{"formula": "stannite-type SnZnCu₂Se₄", "case": "+1% biaxial strain in the (100) plane", "xc": "PET-MAD-S 1.6 (machine-learned potential)", "energy relative to the unstrained cell [meV/atom]": 0.927, "mean in-plane stress, positive in tension [GPa]": 0.636}
{"formula": "TiCl₄", "sg": "P2/c", "case": "on the lattice of ZrCl4", "xc": "GLLB-SC", "hole mass (harmonic mean over directions) [m_e]": 2.390}
{"formula": "Mo₂SiGe₃", "sg": "Pm", "case": "+3% biaxial strain in the (001) plane, other dimensions held", "xc": "PET-OMat-S (machine-learned potential)", "energy relative to the unstrained cell [meV/atom]": 28.59, "mean in-plane stress, positive in tension [GPa]": 9.111}
{"formula": "BaInAs", "sg": "P3m1", "xc": "GGA-PBE", "formation energy [eV per atom]": -0.80}